Simulation summary

* monoclinic NaSbS₂: r2SCAN+rVV10 conduction-band effective mass 0.39 mₑ
* reidite (ZrSiO₄) in I4₁/a, no. 88: r2SCAN conduction-band effective mass 7.05 mₑ
* α-LiGaO2 in R-3m: r2SCAN conduction-band effective mass 0.43 mₑ
* ScOBr in P4/nmm, no. 129: r2SCAN+D4 conduction-band effective mass 2.63 mₑ
* RbTlO2 in R-3m: r2SCAN conduction-band effective mass 0.31 mₑ
* scheelite ZrGeO₄: r2SCAN conduction-band effective mass 1.23 mₑ
* HfNCl in R3̄m, no. 166: r2SCAN+D4 conduction-band effective mass 0.89 mₑ